## initially bare Ru(10-10), after adsorbing 13.1 F per nm², 0.92 nm² cell
r2SCAN+rVV10 results
remark: from a provisional projection; r2SCAN+rVV10's magnetism here may be an artefact
initial-state average ICOHP of the back bonds to Ru left unbroken, for surface Ru that gains 1 added F neighbours: -1.56 eV
ICOHP_avg,after of retained Ru–Ru back bonds for surface Ru coordinated by 1 added F: -1.52 eV